Calculated properties

Task: estimate the GGA-PBEsol result for the band of the bend of OH bonded to Hf and Si (one mode per cell) at the reacting site before the step O-HfI3* + NH3 → O-HfI2(NH2)* + HI (earlier: HfI4 binds at O-H and loses I as HI) on α-cristobalite SiO2(101) surface with 4.9 single silanol groups per nm² (computational cell 1.6 nm² in area) (remark: such values missed their lab check in r2SCAN+rVV10).
Answer: harmonic wavenumber 1166 cm-1